Task: estimate the r2SCAN result for Ga$_{6}$PdLa (P4/mmm).
Answer: modulus of elasticity in shear 30 GPa and tensile modulus 80 GPa

Q: What does r2SCAN give for Ca4SiTe2 (Cc)?
A: The modulus of elasticity in shear is 24 GPa and the tensile modulus is 59 GPa.

Task: estimate the r2SCAN result for Zr4PdCuGe4P2S2 (P-4m2).
Answer: modulus of elasticity in shear 69 GPa and tensile modulus 176 GPa

Q: What does r2SCAN give for Ti4Ni2N (Fd-3m)?
A: The modulus of elasticity in shear is 96 GPa and the tensile modulus is 248 GPa.

Q: What does r²SCAN+U give for PbCu2O4 (I41/a)?
A: The modulus of elasticity in shear is 59 GPa and the tensile modulus is 158 GPa.

Task: estimate the r2SCAN result for Mo$_{2}$SiSe$_{4}$S$_{2}$ (Pc).
Answer: modulus of elasticity in shear 14 GPa and tensile modulus 35 GPa

Q: What does r2SCAN give for Cs$_{2}$K$_{2}$Ge$_{3}$Ta$_{2}$SiO$_{15}$ (P1)?
A: The modulus of elasticity in shear is 25 GPa and the tensile modulus is 65 GPa.

Q: What does r2SCAN give for BaLuHO2 (P3221)?
A: The modulus of elasticity in shear is 52 GPa and the tensile modulus is 132 GPa.

Q: What does r2SCAN give for NiCo$_{3}$ (Pmma)?
A: The modulus of elasticity in shear is 99 GPa and the tensile modulus is 260 GPa.

Task: estimate the r²SCAN+rVV10 result for Sn2SeS (P21/m).
Answer: modulus of elasticity in shear 20 GPa and tensile modulus 51 GPa

Task: estimate the r²SCAN+U result for Ni38TeO40 (Cm).
Answer: modulus of elasticity in shear 100 GPa and tensile modulus 257 GPa

Q: What does r2SCAN give for Nd2Cu2O5 (Pbam)?
A: The modulus of elasticity in shear is 62 GPa and the tensile modulus is 163 GPa.

Q: What does r2SCAN give for NaNi34Zn23GaGe5 (Cmmm)?
A: The modulus of elasticity in shear is 65 GPa and the tensile modulus is 173 GPa.

Task: estimate the r²SCAN+rVV10 result for SnSbSe$_{2}$S$_{2}$ (P$\bar{3}$m1).
Answer: modulus of elasticity in shear 18 GPa and tensile modulus 46 GPa

Q: What does r2SCAN give for Ti$_{2}$KO$_{4}$ (Pmmn)?
A: The modulus of elasticity in shear is 40 GPa and the tensile modulus is 104 GPa.

Q: What does PBEsol give for Re$_{2}$BC (P$\bar{3}$m1)?
A: The modulus of elasticity in shear is 282 GPa and the tensile modulus is 688 GPa.